Computed values

Task: estimate the r²SCAN+rVV10 result for Na2PbHgBr6 (R3).
Answer: ab-plane effective electron mass 1.0 m₀ and me*[001] 0.84 m₀

Q: What does r²SCAN give for FSeY (R3̄m, No. 166)?
A: The ab-plane effective electron mass is 0.54 m₀ and the me*[001] is 0.72 m₀.